When ZrNb5CN5 (P3m1) is calculated with r2SCAN meta-GGA, the volume per atom is 11.0 A^3/atom. When HfTi2SiO8 (C2/m, no. 12) (+2% equibiaxial strain in (001)) is calculated with DFT (PBE), the volume per atom is 10.6 A^3/atom. We ran PET-OMat-S+D3(BJ) (machine-learned potential) on ZnGeCSe (I212121) and found that its volume per atom is 16.8 A^3/atom. We ran AM05 on Na3Ag2Cl5 (C2/m, no. 12) (uniaxial [001] strain of +0.75%) and found that its volume per atom is 21.7 A^3/atom. When Au2CdSnSe4 (I-42m) is calculated with DFT (PBEsol), the volume per atom is 27.1 A^3/atom. When ordered Hf0.25Ti0.75O2 (Immm, no. 71) (uniaxial [010] strain of -0.75%) is calculated with DFT (PBE), the volume per atom is 11.1 A^3/atom. When Mg6SeTe5 (Cmmm, no. 65) (+2.4% equibiaxial strain in (001)) is calculated with r2SCAN meta-GGA, the volume per atom is 26.2 A^3/atom. When Ga2SeTe2 (R-3m, no. 166) is calculated with DFT-LDA, the volume per atom is 24.1 A^3/atom.